Computed values

HSE06 predicts that an N atom (bonded to 3 Si at 1.70 to 1.80 Å; 5.7 Å into the amorphous Si3N4 from the interface) in a stack of SiO2 film on Si3N4 (remark: one small model of the interface) has an IAO-derived net atomic charge q(N) in the ground state of -1.13 e.
HSE06 gives an N atom (bonded to 3 Ga at 1.84 to 1.85 Å; 0.9 Å into the GaN from the interface at the N face (000-1) of GaN) in a stack of Si3N4 on the polar planes of GaN (remark: one small model of the interface) an IAO-derived net atomic charge q(N) in the ground state of -0.92 e.